Calculated properties

Compound	Space group	Theory	Remark	Heat of formation [eV per atom]
Lu2InGaO6	P-3m1, trigonal	WC	doubtful: it includes the strain energy of another functional's geometry	-2.39